DFT results

Crystal & Space group & Case & Functional & Remark & Result \\
\hline
alpha-quartz SiO$_{2}$ & P3$_{2}$21 & C substitutional on O neighboring a Cu interstitial defect, charge +2, spin 1/2, about C1 symmetry, nucleus: O with 2 Si at 1.68 to 1.69 Å and 1 Cu at 1.86 Å, 2.54 Å from the atom with the most spin & PBEsol on HSE06 geometries & may be spin-contaminated & ¹⁷O A$_{iso}$ 4.70 MHz; ¹⁷O anisotropic hfi parameter (A∥ − a)/2 2.20 MHz; ¹⁷O quadrupolar coupling constant C$_{Q}$ 5.84 MHz; spin density integrated over the atom's Voronoi cell 0.001 electrons \\
non-crystalline HfO$_{2}$ & - & reaction Hf-O + H2S → Hf-SH + H-O of one molecule with one Hf-O bond, at one 2.01 Å bond picked as typical, with the attacked Hf bonded to 5 O, and the leaving O to 3 Hf at angles of 104° and 137° to the bond & PBE0-D3(BJ) on r2SCAN+rVV10 geometries & a learned potential made the glass & calculated E$_{LUMO}$ − E$_{HOMO}$ at Γ for the starting cell without the molecule 6.44 eV; calculated Γ-point band gap of the supercell in the pre-reaction complex 5.59 eV \\